Computed values

compound & symmetry & case & method & remark & result \\
\hline
C5H12Se4 & I-4 & - & v2-sregTM & doubtful & conduction-band effective mass 1.21 m₀ \\
SrCs$_2$F$_4$ & I4/mmm & - & r²SCAN+D4 & doubtful & hole eff. mass (directional harmonic avg.) 4.654 m₀ \\
C$_4$H$_6$AuF$_6$N$_2$P & Pa$\bar{3}$ & under uniaxial strain of -1% in the [110] direction & r²SCAN+D3(BJ) & doubtful: the cell may not be fully relaxed & strain energy 0.084 meV atom⁻¹ \\
Sn$_2$InAu$_3$ & P4mm & - & rev-vdW-DF2 & - & electronic density of states near the Fermi level (within about 0.2 eV) 0.427 states/eV per atom \\
SnTeS$_4$ & P$\bar{1}$ & P$\bar{1}$ configuration, 58% heteroatomic pairs & r²SCAN+D3(BJ) & - & energy relative to the C2/m ordering -5.619 meV atom⁻¹ \\
Al$_2$NbTi$_3$ & P4/mmm & - & DFT-PBEsol & - & V/N 16.3 Å³ per atom \\
Sn$_2$AuPdLa & P4/nmm & under uniaxial strain of -0.75% in the [110] direction & DFT-PBEsol & - & electronic density of states near the Fermi level (within about 0.2 eV) 0.395 states/eV per atom; strain energy 0.288 meV atom⁻¹; uniaxial stress (tension positive) -0.524 GPa \\
LiRu$_2$Mn & R$\bar{3}$m & at 6 GPa & DFT-r2SCAN & - & total magnetic moment per atom 0.00 μB per atom \\
ordered GaSe$_{0.5}$S$_{0.5}$ & R3m & - & r²SCAN+D3(BJ) & - & lowest optical phonon frequency at Γ (imaginary shown as negative) 59.80 cm⁻¹ \\
Co$_2$Y$_2$O$_5$ & P4$_2$/m & - & DFT-PBEsol & - & electronic density of states near the Fermi level (within about 0.4 eV) 0.509 states/eV per atom; DOS spin polarization near E$_F$ -88.38 %; Hill-averaged shear modulus G$_H$ 65.48 GPa; polycrystalline Young's modulus (Hill) 174.3 GPa; elastic modulus C$_{11}$ 270.8 GPa; elastic modulus C$_{12}$ 124.4 GPa \\
CuAu$_3$ & I4/mmm & - & DFT-r2SCAN & - & ρ 16.79 g/cc; average nearest-neighbor distance ⟨d$_{NN}$⟩ 2.833 angstrom; cell parameter a 4.006 angstrom; lattice parameter c 8.066 angstrom; Cu-site bond length averaged over the 12 nearest neighbours 2.839 angstrom \\
Bi$_2$Fe & I4/mcm & moments alternating up-down-up-down & DFT (LDA) & - & electronic density of states near the Fermi level (within about 0.4 eV) 1.176 states/eV per atom; maximum spin magnetic moment on a single atom 2.283 Bohr magnetons \\
FeMoSrP$_2$ & I$\bar{4}$m2 & ↑↑↓ & mBEEF & - & total magnetic moment per atom 0.17 μB per atom \\
Zr5SnSi2 & I4/mcm & on the lattice of Ti5SnSi2 & DFT-r2SCAN & - & average nearest-neighbor distance ⟨d$_{NN}$⟩ 2.590 angstrom; average Zr-site bond length (first coordination sphere) 2.820 angstrom \\
Cu$_3$Pt$_2$ & I4/mmm & - & DFT-r2SCAN & - & V/N 13.0 Å³ per atom \\
bismuthyl iodide & - & 2D slab & DFT (LDA) & - & conduction-band effective mass 0.17 m₀ \\
CoFe$_2$Pd$_3$ & Cm & - & DFT-PBEsol & - & ρ 10.42 g/cc; average nearest-neighbor distance ⟨d$_{NN}$⟩ 2.509 angstrom; cell parameter a 11.22 angstrom; b lattice parameter 2.678 angstrom; lattice parameter c 5.348 angstrom; lattice angle β of the conventional cell 103.8 ° \\
LiRuO3 & R-3c & - & DFT-r2SCAN & - & electronic density of states near the Fermi level (within about 0.4 eV) 0.607 states/eV per atom \\
Au$_5$PtRuFe & Pmm2 & - & DFT-r2SCAN & - & bulk elastic modulus 172 GPa \\
LiICl$_2$ & P6$_3$/mmc & - & TASK & - & strong-absorption edge at α = 10 × 10⁴ cm⁻¹ 4.129 eV; power reflection coefficient at 589 nm 10.57 %; n at 589 nm 1.963; extinction coefficient at 589 nm 0.006; n at 193 nm 1.034; extinction coefficient at 193 nm 0.533 \\
rutile TaO2 & P42/mnm & - & DFT-PBEsol & - & formation energy from the elements -2.65 eV atom⁻¹ \\
Ni$_3$CoSe$_4$ & P$\bar{4}$3m & -1.5% isotropic strain within the (110) plane & DFT-r2SCAN & - & total magnetic moment per atom 0.18 μB per atom \\
Mo$_3$WTa & Cm & - & DFT-r2SCAN & - & cell parameter a 13.12 angstrom; b lattice parameter 4.494 angstrom; lattice parameter c 2.767 angstrom; ρ 13.42 g/cc; average nearest-neighbor distance ⟨d$_{NN}$⟩ 2.728 angstrom; lattice angle β of the conventional cell 98.05 ° \\
Al$_5$NiPt$_2$Co$_2$ & Amm2 & under uniaxial strain of -1.2% in the [010] direction & DFT-PBEsol & doubtful & maximum spin magnetic moment on a single atom 0.417 Bohr magnetons \\
Cu$_3$MnTe$_4$ & P$\bar{4}$3m & - & DFT-PBEsol & - & polycrystalline Young's modulus (Hill) 36.73 GPa; Poisson's ratio ν$_H$ in the Hill approximation 0.260; isotropic aggregate V$_P$ 2.600 km s⁻¹; transverse elastic wave velocity in the polycrystal 1.481 km s⁻¹; θ$_D$^el 170.8 K \\
BiScH$_2$ClI$_3$ & P3m1 & - & MACE-MPA-0+D3(BJ) (machine-learned potential) & - & V/N 23.1 Å³ per atom \\
PtCrF$_6$ & P$\bar{1}$ & FM state & SOGGA & - & calculated energy band gap 0.52 eV \\
orthorhombic tridymite (silicon dioxide) & C222$_1$ & - & WC & doubtful & hole eff. mass (directional harmonic avg.) 2.540 m₀ \\
Ti$_3$Se$_4$ & C2/m & +1.5% [001] uniaxial strain, lateral dimensions fixed & DFT-PBEsol & - & average nearest-neighbor distance ⟨d$_{NN}$⟩ 2.543 angstrom; minimum first-shell distance around Ti 2.517 angstrom; distance from titanium to the furthest atom in its first coordination sphere 2.756 angstrom \\
CoPtFe$_3$Mn & Pmm2 & in the MnFe$_3$PtPd lattice & DFT-PBEsol & - & DOS spin polarization near E$_F$ -18.54 %; maximum spin magnetic moment on a single atom 2.919 Bohr magnetons; μ$_{orb}$ of the most magnetic element 0.003 Bohr magnetons \\
AgRbC$_2$ & P4$_2$/mmc & - & DFT (LDA) & - & V/N 24.2 Å³ per atom \\
LaPdSn2 & Cmcm & - & BEEF-vdW & - & electronic density of states near the Fermi level (within about 0.2 eV) 0.481 states/eV per atom \\